At the r2SCAN meta-GGA level, Y3ScS2 [P4mm, No. 99] shows a density of 4.27 g/cm³, an energy above competing phases of 20 meV/atom, a cohesive energy of 5.21 eV/atom and a states at Fermi level of 0.64 per eV per atom.
At the r2SCAN meta-GGA level, Sr2IrTaO6 [P21/c, No. 14] shows a density of 8.48 g/cm³, an energy above competing phases of 10 meV/atom and a cohesive energy of 6.25 eV/atom.
At the r2SCAN meta-GGA level, NiTiS2 [P-4m2, No. 115] shows a density of 3.59 g/cm³ and a cohesive energy of 4.92 eV/atom.
According to r2SCAN meta-GGA, thorium oxysulfide (ThOS) [P4/nmm, No. 129] has a density of 8.68 g/cm³, an energy above competing phases of -103 meV/atom and a cohesive energy of 7.27 eV/atom. Measurements on it find a density of 8.78 g/cm³ (tetragonal).
At the r2SCAN meta-GGA level, Rb2Au3Tl [Pmma, No. 51] shows a density of 9.00 g/cm³, an energy above competing phases of -33 meV/atom, a cohesive energy of 2.64 eV/atom and a states at Fermi level of 0.09 per eV per atom.
According to r2SCAN meta-GGA, CaPtO3 [Cmcm, No. 63] has a density of 8.23 g/cm³, an energy above competing phases of -16 meV/atom and a cohesive energy of 5.05 eV/atom.
According to DFT (PBE), Li6PtTe2 [Fm-3m] has a density of 4.56 g/cm³, an energy above competing phases of 366 meV/atom, a cohesive energy of 2.74 eV/atom and a states at Fermi level of 0.06 per eV per atom.
According to r2SCAN+rVV10, ordered Ta0.5Nb0.5TeI [C2/m, No. 12] has a density of 7.46 g/cm³, an energy above competing phases of 23 meV/atom, a cohesive energy of 4.38 eV/atom and a states at Fermi level of 0.28 per eV per atom.
According to DFT (PBEsol), Sc2RhPd [Fm-3m] has a density of 7.40 g/cm³ and a states at Fermi level of 0.58 per eV per atom.
According to r2SCAN meta-GGA, Mg2AuGa3 [R-3m, No. 166] has a density of 6.95 g/cm³, an energy above competing phases of 141 meV/atom, a cohesive energy of 2.72 eV/atom and a states at Fermi level of 0.32 per eV per atom.
According to r2SCAN meta-GGA, ZnPtTeO6 [P321, No. 150] has a density of 8.07 g/cm³, an energy above competing phases of -21 meV/atom and a cohesive energy of 4.01 eV/atom.
At the r2SCAN meta-GGA level, NaAl2Ge [P4/nmm, No. 129] shows a density of 3.16 g/cm³, a cohesive energy of 3.20 eV/atom and a states at Fermi level of 0.228 per eV per atom.
According to r2SCAN+rVV10, PoCl4 [I41/amd] has a density of 4.58 g/cm³, an energy above competing phases of 53 meV/atom and a cohesive energy of 2.40 eV/atom.
At the r2SCAN meta-GGA level, Li3DyCuAg3 [P4mm, No. 99] shows a density of 6.96 g/cm³, an energy above competing phases of 64 meV/atom and a states at Fermi level of 0.36 per eV per atom.
At the r2SCAN+rVV10 level, La4PSe3 [I4/mmm, No. 139] shows a density of 6.12 g/cm³, an energy above competing phases of 11 meV/atom, a cohesive energy of 5.77 eV/atom and a states at Fermi level of 0.48 per eV per atom.
At the r2SCAN+rVV10 level, bismuth diselenide (BiSe2) [C2/m, No. 12] shows a density of 7.27 g/cm³, an energy above competing phases of 41 meV/atom and a cohesive energy of 2.97 eV/atom.
At the r2SCAN meta-GGA level, Ni2PtIn3 [Cmmm, No. 65] shows a density of 9.97 g/cm³, an energy above competing phases of 8 meV/atom, a cohesive energy of 4.07 eV/atom and a states at Fermi level of 0.40 per eV per atom.
At the r2SCAN meta-GGA level, TiGa2Ge [I-4m2] shows a density of 6.93 g/cm³, a cohesive energy of 3.85 eV/atom and a states at Fermi level of 0.218 per eV per atom.
At the DFT (PBEsol) level, MgPdCuBe [P4/nmm, No. 129] shows a density of 6.63 g/cm³ and a states at Fermi level of 0.35 per eV per atom.
At the r2SCAN+rVV10 level, CuTh2Te6 [Pm, No. 6] shows a density of 7.50 g/cm³, an energy above competing phases of 35 meV/atom, a cohesive energy of 4.53 eV/atom and a states at Fermi level of 0.10 per eV per atom.
At the r2SCAN+rVV10 level, BaCrTe2 [Pmmn, No. 59] shows a density of 5.58 g/cm³, an energy above competing phases of 80 meV/atom, a cohesive energy of 3.92 eV/atom and a states at Fermi level of 0.28 per eV per atom.
At the r2SCAN meta-GGA level, CaPd2In [Fm-3m, No. 225] shows a density of 8.03 g/cm³, an energy above competing phases of 40 meV/atom, a cohesive energy of 3.86 eV/atom and a states at Fermi level of 0.46 per eV per atom.
At the r2SCAN meta-GGA level, V3Pt [P4/mmm] shows a density of 10.43 g/cm³ and a cohesive energy of 5.26 eV/atom.
According to r2SCAN meta-GGA, CaMgPd [Pnma] has a density of 4.23 g/cm³, an energy above competing phases of -22 meV/atom, a cohesive energy of 3.23 eV/atom and a states at Fermi level of 0.40 per eV per atom.
According to r2SCAN meta-GGA, YPd2Be3 [Amm2] has a density of 6.49 g/cm³ and a states at Fermi level of 0.461 per eV per atom.
According to r2SCAN+rVV10, CdXe3 [P63/mmc] has a density of 3.87 g/cm³, an energy above competing phases of 279 meV/atom and a cohesive energy of 0.18 eV/atom.
According to r2SCAN meta-GGA, WNiP2 [P63/mmc, No. 194] has a density of 9.38 g/cm³, an energy above competing phases of -51 meV/atom and a states at Fermi level of 0.25 per eV per atom.
At the r2SCAN+rVV10 level, Ba3InSe4Cl [I4/mcm, No. 140] shows a density of 5.30 g/cm³, an energy above competing phases of 0 meV/atom and a cohesive energy of 4.45 eV/atom.
At the r2SCAN meta-GGA level, CaYPd4Au2 [I4/mmm, No. 139] shows a density of 11.15 g/cm³, an energy above competing phases of 3 meV/atom, a cohesive energy of 4.46 eV/atom and a states at Fermi level of 0.18 per eV per atom.
At the r2SCAN+rVV10 level, Ge3Se2Br2 [Pc, No. 7] shows a density of 4.94 g/cm³ and a cohesive energy of 3.26 eV/atom.
According to vdW-DF-cx, β-gallium(II) selenide [P63/mmc, No. 194] has a density of 5.02 g/cm³ and an energy above competing phases of -66 meV/atom. Experimentally, it has a density of 5.03 g/cm³ (hexagonal).
According to r2SCAN meta-GGA, LiNbB4 [Pmmm, No. 47] has a density of 4.48 g/cm³, an energy above competing phases of 69 meV/atom, a cohesive energy of 5.94 eV/atom and a states at Fermi level of 0.23 per eV per atom.